Within r²SCAN, NiCu2 (space group Pnma) is found to have a nearest-neighbour Ni–Cu distance of 2.46 angstrom.

Within r²SCAN, V4GeSiN2 (space group P-6m2) is found to have a nearest-neighbour V–N distance of 2.01 angstrom, a nearest-neighbour V–Si distance of 2.59 angstrom and a nearest-neighbour V–Ge distance of 2.65 angstrom.

Within r²SCAN+rVV10, Ba2SrPt (space group Cmmm) is found to have a nearest-neighbour Ba–Pt distance of 3.05 angstrom and a nearest-neighbour Sr–Pt distance of 3.07 angstrom.

Within r²SCAN, EuNb2V2O11 (space group R-3m) is found to have a nearest-neighbour V–O distance of 1.63 angstrom, a nearest-neighbour Nb–O distance of 1.89 angstrom and a nearest-neighbour Eu–O distance of 2.55 angstrom.

V10Ge7 (space group P-31m) was studied in r²SCAN, where its nearest-neighbour V–Ge distance equals 2.39 angstrom and its shortest V–V bond length equals 2.52 angstrom.

Within r²SCAN, Cu2InSn (space group Pmm2) is found to have a shortest Cu–Cu bond length of 2.64 angstrom, a nearest-neighbour Cu–Sn distance of 2.66 angstrom and a nearest-neighbour Cu–In distance of 2.73 angstrom.

NpTiI6 (space group P-31m) was studied in r²SCAN+U+rVV10, where its nearest-neighbour Ti–I distance equals 2.84 angstrom and its nearest-neighbour Np–I distance equals 3.10 angstrom.

Sc2Fe3Sn (space group P63/mmc) was studied in r²SCAN, where its shortest Fe–Fe bond length equals 2.40 angstrom, its nearest-neighbour Fe–Sn distance equals 2.67 angstrom and its nearest-neighbour Sc–Fe distance equals 3.02 angstrom.

Within r²SCAN+U, Rb4Ac3PuO8 (space group R-3m) is found to have a nearest-neighbour Pu–O distance of 2.44 angstrom, a nearest-neighbour Ac–O distance of 2.53 angstrom and a nearest-neighbour Rb–O distance of 3.00 angstrom.

CrIr3 (space group Pm-3m) was studied in r²SCAN, where its nearest-neighbour Cr–Ir distance equals 2.69 angstrom.

Within r²SCAN, Ti6ZnAl2 (space group C2/m) is found to have a nearest-neighbour Ti–Zn distance of 2.68 angstrom, a nearest-neighbour Ti–Al distance of 2.75 angstrom and a shortest Ti–Ti bond length of 2.76 angstrom.

CsRbK2I4 (space group P2/m) was studied in r²SCAN+rVV10, where its nearest-neighbour K–I distance equals 3.50 angstrom, its nearest-neighbour Rb–I distance equals 3.69 angstrom and its nearest-neighbour Cs–I distance equals 3.76 angstrom.